Calculated properties

Ba2OI2 (Ibam) / MACE-MPA-0 (machine-learned potential) / formation energy from the elements: -2.34 eV/atom
Ge3Si3N8 (Pm) / MACE-MPA-0 (machine-learned potential) / formation energy from the elements: -0.63 eV/atom
MoSeTe (P63mc) / PET-OMAD-S+D3(BJ) (machine-learned potential) / formation energy from the elements: -0.46 eV/atom
TiTaAl4 (Amm2) / revPBE (remark: doubtful: it includes the strain energy of another functional's geometry) / formation energy from the elements: -0.32 eV/atom
Al2InGa9Se3S9 (P31m) / MACE-MPA-0+D3(BJ) (machine-learned potential) / formation energy from the elements: -0.72 eV/atom
Cd2TiSnO6 (R3) / DFT-PBEsol / formation energy from the elements: -1.89 eV/atom
Co2NiSi6 (P-3m1) / rev-vdW-DF2 (remark: doubtful: it includes the strain energy of another functional's geometry) / formation energy from the elements: -0.45 eV/atom
PtSnS (P213) / LAK (remark: doubtful: it includes the strain energy of another functional's geometry) / formation energy from the elements: -0.61 eV/atom